Compound & Space group & Case & experimental value & Method & Result \\
\hline
intermetallic V5W2 & No. 166 & - & - & MS-PBEl & density of states N(E) averaged over approximately E_F ± 0.2 eV 1.256 states/eV per atom \\
intermetallic Ba2IrAuCd4 & No. 38 & - & - & PBEsol & density of states N(E) averaged over approximately E_F ± 0.2 eV 0.508 states/eV per atom \\
W4AuGeC2 & No. 187 & - & - & r2SCAN & density of states N(E) averaged over approximately E_F ± 0.2 eV 0.502 states/eV per atom; arithmetic mean of the Voigt and Reuss shear moduli 85.81 GPa; VRH Young's modulus 231.3 GPa; elastic constant C11 352.9 GPa; elastic constant C12 164.3 GPa; elastic constant C13 222.2 GPa \\
D03-ordered Fe3Al & - & biaxial ε_∥ = +1%, (111) plane & unstrained Fe3Al (Fm-3m): ordered moment = 2.2 μB (for Fe, Fe site with eight Fe neighbours) & SCAN+rVV10 & density of states N(E) averaged over approximately E_F ± 0.2 eV 0.940 states/eV per atom; Fermi-surface average of v_F 2.923 10⁵ m/s; spin polarization near the Fermi level -62.76 %; maximum atom-resolved spin moment 2.572 μB \\
intermetallic HfNiGa & No. 189 & uniaxial strain ∥ [0001]: +1% & - & r2SCAN & density of states N(E) averaged over approximately E_F ± 0.2 eV 0.311 states/eV per atom \\
molybdenum sulfide (Mo2S3) & No. 11 & - & - & LAK & density of states N(E) averaged over approximately E_F ± 0.2 eV 0.390 states/eV per atom \\
hafnium titanium chromium carbide (HfTi3CrC5) & No. 160 & (0001) biaxial strain, ε_∥ = -2.25%, ε_⊥ = 0 & - & PBEsol & density of states N(E) averaged over approximately E_F ± 0.2 eV 0.266 states/eV per atom; strain energy 22.13 meV atom⁻¹; average of the two in-plane principal stresses (tension taken as positive) -16.33 GPa \\
intermetallic La2Ni2Au & No. 65 & - & - & LAK & density of states N(E) averaged over approximately E_F ± 0.2 eV 0.769 states/eV per atom \\